Computed values

crystal; symmetry; case; functional; remark; result
the gas-phase dissociative ionization e⁻ + GeCl3(NMe2) → GeCl3 + NMe2⁺ + 2 e⁻; -; -; B2GP-PLYP-D3(BJ)//ωB97X-D3(BJ); "not checked against measurements; a ground state's spin is unsure; the ion is taken intact, though it has a lower isomer"; reaction threshold energy from thermochemistry at 0 K 11.96 eV
5-layer stack of WSe2 in AbA BcB CaC BcB CbC stacking; -; stacking sequence read from the bottom up, capital letters denote anions; r2SCAN+rVV10; -; lattice parameter fixed to that of the isolated monolayer 3.303 angstrom
Pt; Fm-3m; in shear on (001) along [100], other stresses relaxed; r²SCAN; a lower, probably false magnetic state was set aside; "d(Pt–Pt) (most elongated Pt–Pt bond, shear strain γ = 0%) 2.786 angstrom; d(Pt–Pt) (most elongated Pt–Pt bond, shear strain γ = 1.4%) 2.808 angstrom; d(Pt–Pt) (most elongated Pt–Pt bond, shear strain γ = 2.4%) 2.827 angstrom; d(Pt–Pt) (most elongated Pt–Pt bond, shear strain γ = 3%) 2.837 angstrom; d(Pt–Pt) (most elongated Pt–Pt bond, shear strain γ = 3.5%) 2.848 angstrom; d(Pt–Pt) (most elongated Pt–Pt bond, shear strain γ = 4.4%) 2.868 angstrom"
reaction SiH2Cl2* → SiH2Cl* + Cl* on Co/Si-terminated CoSi(100) precovered with 8.5 Cl per nm²; -; supercell area of 1.17 nm²; r2SCAN+rVV10//rev-vdW-DF2; "not checked against measurements; the surface itself rearranges; it may split as it lands; the layer rearranges into a higher form than its reference, and a lower one may exist; the slab's lower magnetic state isn't used"; reaction energy with each species adsorbed separately 1.59 eV
gaseous GeHI; -; name: iodogermylene; ωB97M-V without VV10//ωB97X-D3(BJ); not checked against measurements; static isotropic electronic polarizability α_iso 10.6 Å3
In-Zn-O in the amorphous phase (In:Zn at. ratio 1:1); -; "In atom (neighbours O at 2.10, 2.12, 2.13, 2.31 and 2.41 Å; H at 1.82 Å; nearest metal Zn at 3.11 Å; 1.82 Å from the defect) at interstitial H (charge -1; as H on metal; nearest metals In at 1.8 Å, In at 2.0 Å, In at 2.9 Å, In at 2.9 Å and In at 3.0 Å)"; HSE06 on r2SCAN geometries; "such values missed their lab check, which had only other elements; a learned potential made the glass; usually not the lowest form at this charge"; "C_Q(¹¹⁵In) 342 MHz; quadrupolar asymmetry parameter ηQ 0.53"
F_O in low-density a-InGaZnO4 (4.75 g/cm³); -; O site, original bond lengths 1.83 Å (Ga), 2.10 Å (In), 2.21 Å (In); DD-PBE0; "a learned potential made the glass; not checked against measurements; one site in one model"; "V_O filling energy per ½F2 (charge 0 vacant, +1 occupied, εF at the CBM, negative if energy is released) -3.27 eV; V_O filling energy per ½F2 (charge +2 vacant, +1 occupied, εF at the CBM, negative if energy is released) -5.94 eV"
isolated slab with 4 metal-atom layers built from bulk ferroelectric Pca21 HfO2 in the (011) orientation; -; Ps along c, 1 × (F⁻ adsorbed on the + face, F replacing O on the − face) per cell of area 37 Å²; PBEsol on r2SCAN+rVV10 geometries; not checked against measurements; "specific surface energy (mean of both faces, relative to the crystal and free HF and H2O at 0 K) 0.9 J m⁻²; ΔE vs. bulk m-phase (P21/c) and free HF and H2O at 0 K 558.6 meV per cation; bulk energy difference ΔE, parent phase minus monoclinic (P21/c) phase 60.0 meV per cation; surface charge-pair formation energy E_f with respect to the clean film (per pair, HF in, H2O out, favorable if negative) -4.109 eV; E_vac at the face with positive polarisation charge referenced to E_vac at the face with negative polarisation charge 1.77 eV"
the reaction CHCCH* → CHC* + CH* on W(110); -; -; rev-vdW-DF2; this method missed its lab check; energy barrier for the surface reaction from the adsorbed initial state 0.38 eV
the reaction SiH3OCH(CH2N(CH3)2)(CH3)* → SiH2OCH(CH2N(CH3)2)(CH3)* + H* on Si-terminated NiSi2(111); -; -; RPBE//rev-vdW-DF2; "it probably has a faster way to split; the reactant is unbound in this method, so this means little"; energy barrier for the surface reaction from the adsorbed initial state 0.90 eV
benzotriazole adsorbed on amorphous Si3N4 with 4.3 NH2 and 4.3 NH per nm²; -; 0.86 intact molecules per nm²; r2SCAN+rVV10; "one small patch, and a learned potential made the glass; the surface is metastable, as it has a lower form"; "deformation energy of the surface 0.14 eV; E_def(adsorbate) 0.07 eV; interaction energy of the deformed adsorbate and surface -1.27 eV; E_ads,nl (nonlocal dispersion part of the adsorption energy) -0.41 eV"
elementary step *Si2H6 → 2 *SiH3 on Mo(110) in the presence of 2.9 preadsorbed (CH3)3CN species per nm²; -; supercell area of 1.75 nm²; harmonic transition-state theory on rev-vdW-DF2; "this method missed its lab check on clean surfaces' barriers; the path may rise further; any barrier to entering the layer is left out; only an estimate, as no saddle converged"; log10 of the probability of reaction per impinging gas molecule at 300 °C, provided the layer does not block it -4.2
amorphous In-Ga-Zn-O (In:Ga:Zn = 5:1:3); -; "O atom (bonded to 4 In; 3.82 Å from the defect) at interstitial H (charge -1; as a hydroxyl; nearest metals Zn at 2.3 Å, Zn at 2.6 Å, Zn at 2.6 Å, In at 2.7 Å and Ga at 3.0 Å)"; r²SCAN; "such values missed their lab check; a learned potential made the glass; it may ionize in a larger cell; metals trap two of the electrons, and in HSE06 such forms are almost never as stable as charge +1"; "¹⁷O quadrupole coupling constant (C_Q) -2.15 MHz; quadrupolar asymmetry parameter ηQ 0.76"
As1 Co1 Hf1; Pnma, No. 62; r2SCAN-relaxed structure, b < a < c; r2SCAN + SOC; its Fermi surface is small, so slight doping could change this greatly; Fermi velocity averaged over the Fermi surface 2.39 ×10⁵ m/s
organosilicate glass (SiCOH) with two methyl groups to three Si (modelled as Si27C18O45H54); -; one CO molecule; r2SCAN on r2SCAN+rVV10 geometries; "not checked against measurements; the glass is a bond-switching model"; solution energy at the most stable site (relative to the free gas, negative if bound, median of 5 cells) -0.07 eV
Ru(0001) with 4.0 O per nm² on its terrace; -; etch step *RuO + *O → RuO2(g) (the Ru is an adatom, and takes O from the terrace), 1.01 nm² cell; rev-vdW-DF2//r2SCAN+rVV10; "not checked against measurements; a structure isn't fully relaxed"; reaction energy, final state the adsorbed product in its most stable form found -0.48 eV
the reaction SiH2OC(CH3)(CHC(CH3)(O))* → acac* + SiH2* on Rh(211); -; acac: acetylacetonate; rev-vdW-DF2; the barrier may be too low, as DFT didn't follow the whole path; "length of the breaking O-Si bond in the transition state 2.86 angstrom; transition-state imaginary-mode wavenumber with immobile slab atoms, sign dropped 51 cm⁻¹; net charge on the adsorbate at the saddle point (Bader partitioning) 0.13 e; change in forward activation energy on including zero-point energy -0.02 eV"
Hf(MeCp)2Me(OMe) adsorbed on bare Co(0001); -; coverage 0.68 per nm², reacted: split into HfC13H17O (on Co) and CH3 (on Co), 3 Hf-C bonds opened; vdW-DF2; "the same calculation in r2SCAN+rVV10 missed its lab check; other products may be lower"; reactive adsorption energy from the gas (negative if exothermic) -0.19 eV
Si dangling bond (backed by three O) near the interface of nitrided SiO2 on Si0.75Ge0.25(110) strained to Si; -; in the amorphous SiO2, 6.1 Å away from interface 1; HISS; "one site in one model; the same calculation in HSE06 missed its lab check"; thermodynamic charge-state transition energy (+1/0) from the valence band top of Si0.75Ge0.25 0.30 eV
SiH2(a) → SiH(a) + H(a) on the Si-terminated (10-12) face of TaSi2; -; -; harmonic transition-state theory on rev-vdW-DF2; this method missed its lab check on barriers; "log10 of the rate constant of the forward reaction in s⁻¹ at 200 °C 13.0; log10 of the rate constant of the forward reaction in s⁻¹ at 300 °C 13.1; log10 of the rate constant of the forward reaction in s⁻¹ at 400 °C 13.1; log10 of the site-normalized backward rate constant in s⁻¹ at unit coverages, 300 °C 11.0"
one Hf atom on suspended single-layer h-BN with a 21.8° tilt GB made of 5-7 rings, B-B bonded; -; -; rev-vdW-DF2 on r2SCAN+rVV10 geometries; "not checked against measurements; an electronic state is unsure; from below, a trap on the path costs more to leave"; "penetration barrier from above, relative to the landing site 2.82 eV; energy barrier for penetration through the sheet from below, measured from the landing site 2.42 eV"
cerium substituting for aluminum at the 180-degree domain wall on (10-10) in wurtzite AlN; -; IDB* zigzag inversion boundary, net charge +1 on the defect, defect density on the wall 1 per 93 Å², wall moving as a whole flat front; r2SCAN+rVV10; "not checked against measurements; uncorrected for its images' field, which can attract the wall"; "energy barrier for the domain wall to step through the defect in the easier direction 2.870 eV; Ea for the wall step through the defect, harder direction 2.986 eV; overall DW propagation barrier across the defect site (easier direction) 3.177 eV; overall migration barrier of the domain wall past the defect in the harder direction 3.213 eV"
β-ZrF4(100) carrying one extra ZrF4 formula unit; -; reaction Zr* + pyridine(g) → Zr(py)* (py = pyridine) at the added Zr atom (originally bonded to 6 F), 1.54 nm² supercell; ωB97M-V//r2SCAN+rVV10; not checked against measurements; ΔE of ligand uptake -1.71 eV
TaI3 adsorbate on an ε-TaN(10-11) slab with N termination; -; -; rev-vdW-DF2; "this method missed its lab check on binding energies; some starts fell apart, so it may be short-lived"; "adsorption Gibbs free energy ΔG_ads(T, p) at T = 200 °C and p = 10 Pa, harmonic approximation -5.22 eV; adsorption Gibbs free energy ΔG_ads(T, p) at T = 300 °C and p = 10 Pa, harmonic approximation -4.91 eV; adsorption Gibbs free energy ΔG_ads(T, p) at T = 400 °C and p = 10 Pa, harmonic approximation -4.61 eV"
B2 ScAg; Pm-3m; -; r²SCAN; not checked against measurements; "SF, summed over both spins 31.0 Å⁻²; Fermi velocity averaged over the Fermi surface 5.85 ×10⁵ m/s; Fermi-level DOS per atom 0.681 states/(eV atom)"
EtNH2 adsorbed on hydroxylated α-Al2O3(0001), with 15.3 bridging OH per nm²; -; 0.73 intact molecules per nm²; rev-vdW-DF2//r2SCAN+rVV10; not checked against measurements; electronic adsorption energy ΔE_ads, exothermic negative -0.59 eV
silylation channel of the gas-phase RhCl(CO)2 + SiHCl3 reaction leading to Rh(SiCl3)(CO)2 + HCl; -; -; r2SCAN-D4 on a saddle from the learned potential OrbMol-v2; "not checked against measurements; DFT didn't confirm this saddle"; relative electronic energy ΔE of the singlet TS (separated reactants as zero) 117.9 kJ mol⁻¹
P1 Pt5 Sn1; P4/mmm, No. 123; structure optimized with r2SCAN; LAK + Boltzmann transport with a constant mean free path; "not checked against measurements; the lattice has imaginary phonons at 295 K in one or more functionals"; "transverse orbital magnetoresistance Δρ/ρ at Bλ = 100 T nm (averaged over three axes) 0.72 %; transverse orbital magnetoresistance Δρ/ρ at Bλ = 1000 T nm (averaged over three axes) 29 %; orbital Δρ/ρ (B ∥ I, three-axis average, Bℓ = 100 T nm) 0.34 %; orbital Δρ/ρ (B ∥ I, three-axis average, Bℓ = 1000 T nm) 13 %"
gaseous Rh(PF3)3; -; name: tris(trifluorophosphine)rhodium; ωB97M-V//ωB97X-D3(BJ); not checked against measurements; "first vertical ionization energy 8.29 eV; adiabatic IP 7.32 eV; electron affinity at the fixed neutral geometry 2.23 eV; EA_ad 3.15 eV; VDE of the anion 4.12 eV"
ligand substitution reaction [Ru(C2H3N3)(H2O)5]³⁺ + C2H3N3 → [Ru(C2H3N3)2(H2O)4]³⁺ + H2O in water; -; ligand, in any protonation state: 1,2,4-triazole; ωB97M-V/SMD//B3LYP-D4 with no outer waters; "this method missed its lab check; the method's mean absolute error on like measurements is 8.1 log units"; "log10 K_assoc at T = 25 °C 8.3; ΔrG⦵(25 °C) -47.5 kJ mol⁻¹"
an isolated pair of neutral As and Sr atoms; -; lowest electronic state found, head-on collision, by centre-of-mass energy; scalar-relativistic r2SCAN; not checked against measurements; "turning-point distance for a collision energy of 1000 eV 0.617 angstrom; turning-point distance for a collision energy of 3000 eV 0.4337 angstrom"
a-TiO2 (4.1 OH/nm²); -; "reaction MoCl5 → MoCl4* + Cl* at a full inhibitor layer of ethanol (bound by EtOH + OH* → C2H5O* + H2O; 4.1 per nm²), 1.46 nm² slab cell, gas phase at 10 Pa"; transition-state theory on r2SCAN+rVV10; "not checked against measurements; from a constrained structure, not a true saddle; one patch of a glass that a learned potential made; the top lies beyond the product, and no barrier on the way was located; with estimated vibrations"; log10 of the prefactor of the reaction from the adsorbed state in s⁻¹ at 400 °C 13.2